{"compound": "Ba2NH(11-20) surface", "space_group": "P-3m1", "system": "9.6 Å slab", "method": "WC", "remark": "doubtful: it includes the strain energy of another functional's geometry", "specific surface energy [J/m2]": 0.62}
{"compound": "Hf2RuSi2(100) surface", "space_group": "P4/mbm", "system": "15.6 Å slab", "method": "HSE12s", "remark": "doubtful: it includes the strain energy of another functional's geometry", "specific surface energy [J/m2]": 2.58}
{"compound": "Sc2CoSi2(100) surface", "space_group": "P4/mbm", "system": "9.1 Å slab", "method": "hybrid DFT (HSE06)", "remark": "doubtful: it includes the strain energy of another functional's geometry", "specific surface energy [J/m2]": 1.93}
{"compound": "Fr4OCl2(100) surface", "space_group": "I4/mmm", "system": "5.8 Å slab", "method": "r²SCAN+D4", "specific surface energy [J/m2]": 0.10}
{"compound": "BaMnPtO6(11-20) surface", "space_group": "P312", "system": "7.7 Å slab", "method": "DFT (PBEsol)", "remark": "doubtful", "specific surface energy [J/m2]": 0.93}
{"compound": "VPd(001) surface", "space_group": "P4/nmm", "system": "17.8 Å slab", "method": "hybrid DFT (HSE06)", "remark": "doubtful: it includes the strain energy of another functional's geometry", "specific surface energy [J/m2]": 1.76}
{"compound": "Fe6Co5Ni(10-10) surface", "space_group": "P-3m1", "system": "3.4 Å slab", "method": "DFT (r2SCAN)", "specific surface energy [J/m2]": 2.75}
{"compound": "MgLaPd2Zn(100) surface", "space_group": "I-4m2", "system": "4.0 Å slab", "method": "DFT (PBEsol)", "specific surface energy [J/m2]": 1.14}
{"compound": "Cu2GeTe3", "space_group": "Imm2", "system": "(010) surface, 6.3 Å film", "method": "r²SCAN+SOC", "remark": "doubtful: it includes the strain energy of another functional's geometry", "specific surface energy [J/m2]": 0.34}
{"compound": "Mg2Zn3Al2", "space_group": "C2/m", "system": "(100) surface, 9.1 Å film", "method": "DFT (PBEsol)", "specific surface energy [J/m2]": 0.79}
{"compound": "Sr3InAlSi2(010) surface", "space_group": "Imm2", "system": "11.9 Å slab", "method": "DFT (PBEsol)", "specific surface energy [J/m2]": 0.87}
{"compound": "VCo2Ni(0001) surface", "space_group": "R-3m", "system": "6.0 Å slab", "method": "MACE-MPA-0 (machine-learned potential)", "specific surface energy [J/m2]": 2.50}
{"compound": "TiV2Mn(010) surface", "space_group": "Immm", "system": "12.4 Å slab", "method": "MACE-MPA-0 (machine-learned potential)", "specific surface energy [J/m2]": 2.28}
{"compound": "SrMg2Au(110) surface", "space_group": "Cmcm", "system": "12.3 Å slab", "method": "hybrid DFT (HSE06)", "remark": "doubtful: it includes the strain energy of another functional's geometry", "specific surface energy [J/m2]": 0.78}
{"compound": "ScPd2Cu(100) surface", "space_group": "I4/mmm", "system": "10.1 Å slab", "method": "r²SCAN+SOC", "specific surface energy [J/m2]": 1.72}
{"compound": "AgCdInSe3(010) surface", "space_group": "Cm", "system": "10.7 Å slab", "method": "PBEsol+D3", "remark": "doubtful: it includes the strain energy of another functional's geometry", "specific surface energy [J/m2]": 0.48}